Formula & Symmetry & System & Functional & Cell volume per atom [Å³/atom] \\
\hline
Co2Au2O5 & P4_2mc & - & r²SCAN+U & 14 \\
Cu3SF & P2_1/m & - & r²SCAN+rVV10 & 15 \\
ScAlTiO5 & P4/nmm & - & DFT-r2SCAN & 12 \\
BaMo3O10 & P2_1/c & - & DFT-HSE06 & 14 \\
Hf2GeN4 & Pmma & - & DFT-HSE06 & 12 \\
BaNi(SeO4)2 & R-3 & - & r²SCAN+U & 14 \\
In2Ge2Te5 & P-3m1 & - & r²SCAN+rVV10 & 32 \\
Sc5Co8Sn3 & Pm-3m & - & DFT-r2SCAN & 15 \\
Sc2ZrFe2Ru4Sb3 & I4/mmm & - & DFT-PBEsol & 15 \\
Ba4Ga10Sb4O17 & P1 & no spin & DFT-r2SCAN & 17 \\
CuTa2Se4 & P3m1 & spin polarization neglected & r²SCAN+rVV10 & 20 \\
LaGa3O3 & P-3m1 & - & DFT-r2SCAN & 18 \\
FeTa3O6F6 & P-1 & - & r²SCAN+U+rVV10 & 14 \\
Na2Ga2Te3 & C2/m & - & DFT-r2SCAN & 30 \\
GaCrMoTe4 & P3m1 & - & r²SCAN+rVV10 & 26 \\
Cu2Sn2O5 & P1 & - & r²SCAN+rVV10 & 12 \\
Mg8NiIn2 & Immm & - & DFT-r2SCAN & 21 \\
CoNiPd2 & P4/mmm & - & DFT-r2SCAN & 13 \\
AlNb4O10 & P4_2/mnm & - & DFT-r2SCAN & 11 \\
YRu3P4 & P-6m2 & - & r²SCAN+rVV10 & 15 \\
KMnAs & P4/nmm & - & r²SCAN+rVV10 & 24 \\
Rh2Al2Bi & P3m1 & - & r²SCAN+rVV10 & 17 \\
Ba3YInSb4 & P2_1/c & spin polarization neglected & DFT-r2SCAN & 39 \\
HgAuBr3 & Cm & - & r²SCAN+rVV10 & 29 \\